Computed values

Within transition-state theory on r2SCAN+rVV10, the reaction HfI4 → HfI4* (between the inhibitors) at a full inhibitor layer of pyridine (bound by pyridine → C5H4N* + ½ H2; 4.7 per nm²), less one molecule per cell, on bare W(110) (1.48 nm² cell, gas at 10 Pa) (remark: not checked against measurements; from a constrained structure, not a true saddle; the inhibitors move aside, over an unknown barrier; the top may be a constrained point on the way into the layer; with estimated vibrations) is found to have a log10 of the first-order pre-exponential factor for reaction of the adsorbed species in s⁻¹ at 250 °C of 12.2 and a log10 of the surface reaction rate constant relative to the adsorbed state, k in s⁻¹, T = 250 °C of 9.8.
Within ωB97M-V//ωB97X-D3(BJ), gaseous RuCl(NH2) (name: amidochlororuthenium) (remark: not checked against measurements) is found to have an AIE of 8.52 eV, a vertical electron affinity of 1.85 eV and an AEA of 1.95 eV.
Within ωB97M-V/SMD//B3LYP-D4 with no outer waters, the water-solvated [MoCl4(H2O)2] complex (distorted octahedral, triplet) is found to have a partial charge on Mo from IAO population analysis of 1.28 e, an IAO charge per coordinated Cl (avg.) of -0.41 e, an average H2O ligand charge (IAO) of 0.18 e, a most positive IAO partial charge among the hydrogen atoms of 0.442 e and a net spin population (α − β) on Mo of 1.83.
Within rev-vdW-DF2//r2SCAN+rVV10, the reaction O-H* + (O)2MoCl3* → (O)3MoCl2* + HCl (later ligand exchange; following O-H* + MoCl5 → O-MoCl4* + HCl and then O-H* + O-MoCl4* → (O)2MoCl3* + HCl; the grafted Mo is bonded to two O and one OH of the surface) on hydroxyl-terminated α-Al2O3(0001), 15.3 bridging OH per nm² (periodic surface cell, 1.37 nm²) (remark: not checked against measurements; the initial surface has a lower form) is found to have a reaction energy with products at infinite separation of 0.76 eV and a ΔE_rxn (adsorbed products, before desorption) of 0.32 eV.
Within r2SCAN on HSE06 geometries, a N interstitial in beta-trisilicon tetranitride (charge -2, spin 1/2, about C1 symmetry, nucleus: Si with 5 N at 1.77 to 1.86 Å, 1.79 Å from the atom with the most spin) (remark: this charge is never the stable one) is found to have a Voronoi atomic spin population ρ of -0.003 electrons.
a two-atom system of uncharged Ca and Ta in free space (lowest-energy state found, separate α and β spatial orbitals) was studied in scalar-relativistic r2SCAN, where its expectation value of S² at a separation of 0.7 Å equals 0.75, its expectation value of S² at a separation of 0.8 Å equals 0.75, its expectation value of S² at a separation of 0.9 Å equals 3.76, its expectation value of S² at a separation of 1 Å equals 0.76, its expectation value of S² at a separation of 1.1 Å equals 3.76 and its expectation value of S² at a separation of 1.2 Å equals 3.76.
Within RPBE//r2SCAN+rVV10, the reaction O-GaMe2* + H2O → O-GaMe(OH)* + CH4 (co-reactant's ligand exchange; following O-H* + GaMe3 → O-GaMe2* + CH4; the grafted Ga is bonded to one O and one OH of the surface) on α-cristobalite SiO2(101) with 4.9 single silanols per nm² (1.63 nm² cell) (remark: not checked against measurements) is found to have a precursor-state adsorption energy before reaction (negative = bound) of -0.63 eV, a reaction energy ΔE, separated reactants → separated products of -0.65 eV, a ΔE_rxn from the separated reactants to the separated products, at the most favourable site found of -1.12 eV, a product-complex energy relative to the separated reactants (products adsorbed, not yet desorbed) of -0.62 eV and an E_des (product) of -0.03 eV.
a two-atom system of uncharged Rb and Xe in free space (lowest-energy state found, separate α and β spatial orbitals) was studied in scalar-relativistic r2SCAN, where its expectation value of S² at a separation of 1.3 Å equals 3.76, its expectation value of S² at a separation of 1.4 Å equals 0.83, its expectation value of S² at a separation of 1.5 Å equals 1.08, its expectation value of S² at a separation of 1.6 Å equals 0.75, its expectation value of S² at a separation of 1.8 Å equals 0.75 and its expectation value of S² at a separation of 2 Å equals 0.75.
zirconium atom replacing nickel at the Σ3 [1-10](111) symmetric tilt grain boundary in NiAl of CsCl type (1 solute atom per 0.57 nm²) was studied in RPBE (remark: not checked against measurements), where its energy of the solute at its most stable segregation site minus that on a substitutional site in bulk NiAl equals -0.80 eV.
Within HSE06 (partly with r2SCAN force constants) + T-matrix and Boltzmann transport, Mo on Ga's site in alpha-Ga2O3 (R-3c) (charge +3, no free-carrier scattering, averaged over directions) (remark: the same calculation in r2SCAN missed its lab check on dopants that give free carriers; the defect's scattering is probably a little low; the change in the bonds probably reaches beyond the atoms calculated) is found to have a lattice thermal conductivity at room temperature for a defect concentration of 1 × 10¹⁷ cm⁻³ of 14.7 W/(m·K), a lattice thermal conductivity (LTC) with 1 × 10^18 defects/cm^3 at room temperature of 14.7 W/(m·K), a lattice thermal conductivity at room temperature for a defect concentration of 1 × 10¹⁹ cm⁻³ of 14.4 W/(m·K), a κph (T = 300 K, N_def = 1 × 10²⁰ cm⁻³) of 12.3 W/(m·K) and a lattice thermal conductivity (LTC) with 1 × 10^21 defects/cm^3 at room temperature of 7.07 W/(m·K).
Within ωB97M-V/SMD//B3LYP-D4 with no outer waters, the aqueous conversion of [As(C6H4O2)(OH)4]⁻ (octahedral, singlet, ligand bound by 2 phenolic O) to [AsO2(C6H5O2)(OH)]⁻ (tetrahedral, singlet, ligand bound by 1 phenolic O, protonated at phenolic O) (balanced by liquid water; ligand, in any protonation state: catecholate) (remark: not checked against measurements) is found to have a ΔG⦵ at 25 °C of 13.8 kJ/mol.
Within DFT-r2SCAN, an O atom (bonded to 1 Ga and 2 Zn; to 1 Ga and 3 Zn without the defect; 2.85 Å from the defect) at an O vacancy (charge 0; the missing O was bonded to 1 Ga and 3 Zn; nearest metals Zn at 1.7 Å, Ga at 1.8 Å, Zn at 2.2 Å, Zn at 3.3 Å and Zn at 3.5 Å) in underdense amorphous InGaZnO4 of density 5.53 g/cm³ (remark: not checked against measurements; a learned potential made the glass; with the core hole its sign may differ) is found to have an O 1s BE shift (initial state only) vs. mean O BE of the defect-free film of -0.75 eV and a defect-induced initial-state shift in the O 1s binding energy of the same atom of -0.03 eV.
the gas-phase dissociative electron attachment e⁻ + SnMe2(NH2) → SnMe(NH2)⁻ + CH3 was studied in ωB97M-V//ωB97X-D3(BJ) (remark: not checked against measurements), where its minimum energy thermochemically required for the reaction at 0 K equals 0.92 eV.
BMe3 adsorbed on a free monolayer of MoS2 (coverage 0.72 × 10¹⁴ cm⁻², molecular state) was studied in RPBE-D3//r2SCAN+rVV10 (remark: not checked against measurements), where its adsorbate binding energy Eb (more negative = stronger binding) equals -0.40 eV.
Shear displacement of 1/2[1-10] across the (111) slip plane in PbSe (lead monoselenide) (Fm-3m) was studied in DFT-r2SCAN (remark: not checked against measurements; the crystal is soft or unstable, so it depends on the cell's height), where its unstable SFE with out-of-plane relaxation only equals 476 mJ/m², its fractional slip displacement at the energy maximum, relaxed only along the plane normal equals 0.5 and its maximum restoring stress, relaxation along the plane normal only equals 3.69 GPa.
Within PBE0-D3(BJ)//ωB97X-D3(BJ), the gas-phase dissociative ionization e⁻ + TeCl(OMe) → TeCl⁺ + OCH3 + 2 e⁻ (remark: not checked against measurements) is found to have a minimum energy thermochemically required for the reaction at 0 K of 10.90 eV.
gaseous ZrCp2Me2⁻ (doublet, anion of: bis(cyclopentadienyl)dimethylzirconium) was studied in ωB97X-D3(BJ), where its shortest Zr–C bond length (central atom to ligand) equals 2.353 angstrom, its longest Zr(center)–C(ligand) distance equals 2.561 angstrom, its θ(C–Zr–C) equals 82 °, its ∠(C–Zr–Cp)_min equals 105 °, its max ∠(C–Zr–Cp) equals 107 ° and its angle subtended at Zr by the centres of the cyclopentadienyl rings equals 136 °.
TiN (Fm-3m) (under a constant hydrostatic pressure of 4 GPa, in tension along [111], other stresses relaxed, stress and strain counted from the hydrostatic state) was studied in DFT-r2SCAN (remark: not checked against measurements; in r2SCAN an instability sets in before the peak), where its theoretical tensile strength, taken at the first true-stress peak equals 117.9 GPa and its engineering strain corresponding to the ideal tensile strength equals 42.5 %.
Within scalar-relativistic r2SCAN, a two-atom system of uncharged C and F in free space (state: lowest found, ratio: interaction energy / unscreened nuclear repulsion energy) (remark: not checked against measurements) is found to have a screening function Φ(R = 0.6 Å) of 0.0565, a screening function Φ(R = 0.7 Å) of 0.0305, a screening function Φ(R = 0.8 Å) of 0.0139, a screening function Φ(R = 0.9 Å) of 0.00343, a screening function Φ(R = 1 Å) of -0.00298 and a screening function Φ(R = 1.1 Å) of -0.00672.
Within transition-state theory on optB88-vdW//r2SCAN+rVV10, the reaction SiMe2(NMe2)2 → SiMe2(NMe2)* + NMe2* (with further changes of bonds; SiMe2(NMe2)2 = bis(dimethylamino)dimethylsilane) on Cu2O(100) slab with 5.6 bridge-bonded OH per nm² (native Cu oxide model) (cell footprint 1.43 nm², gas pressure set to 10 Pa) (remark: r2SCAN+rVV10 missed its lab check on sticking probabilities; other bonds change too; the saddle covers only part of the step; with estimated vibrations) is found to have a lg(r_net / s⁻¹) per site, competing pathways excluded, T = 150 °C of -10.2, a lg(r_net / s⁻¹) per site, competing pathways excluded, T = 250 °C of -8.8, a lg(r_net / s⁻¹) per site, competing pathways excluded, T = 350 °C of -7.9 and a lg(r_net / s⁻¹) per site, competing pathways excluded, T = 450 °C of -7.2.
La-doped wurtzite Al0.75Sc0.25N with La on 16.7% of cation sites ((0001) layer biaxially strained by +3%, one Al28Sc12La8N48 quasirandom cell, no configurational averaging) was studied in DFT-r2SCAN (remark: not checked against measurements), where its piezoelectrically stiffened longitudinal sound velocity along the c axis equals 7.34 km/s.
gadolinium-doped TiO2 anatase with interstitial hydrogen (1 Gd in place of Ti and 1 H_int in 8 formula units) (lowest-energy configuration found, zero stress, space group P1) was studied in r2SCAN+rVV10 (remark: not checked against measurements), where its Gd effective coordination number equals 5.8, its maximum Gd displacement from the ideal position equals 0.09 angstrom, its maximum O displacement from the ideal position equals 0.84 angstrom, its average distance from H to its bonded neighbors equals 0.974 angstrom, its shortest nearest-neighbour bond length at H sites equals 0.974 angstrom and its H effective coordination number equals 1.
perovskite SrTiO3 with 2 Ta for Ti and 1 Sr vacancy in 8 formula units (lowest arrangement found, stress-free, space group P2, pseudocubic axes a ≤ b ≤ c) was studied in DFT (LDA) (remark: not checked against measurements; the cell is polar, so this may be a frozen ferroelectric's response; omits the quantum motion that keeps real SrTiO3 non-polar; includes local shifts around the defects), where its ionic polarization calculated from formal charges equals 10.0 μC cm⁻².
Be on Hf's site in HfO2 (Pca21) (with the pure elements as reservoirs) was studied in rev-vdW-DF2 with HSE06 band edges (remark: not checked against measurements), where its formation energy for EF in the middle of the band gap equals 4.91 eV and its energetically most favorable charge state, Fermi level halfway between VBM and CBM equals -2 e.